* H atom in an interstitial position near the boundary between monoclinic HfO2(001) and amorphous SiO2, inside the monoclinic HfO2 layer, 5.6 Å away from interface 2, 1-fold coordinated by O at charge +1 and 3-fold by Hf at charge -1: HISS (remark: one site in one model; a metastable level in HSE06; the H stays a proton, with its electrons on the stack's own atoms; its depth differs with its charge; the same calculation in HSE06 missed its lab check) (0/-1) charge transition level above the VBM of monoclinic HfO2 3.07 eV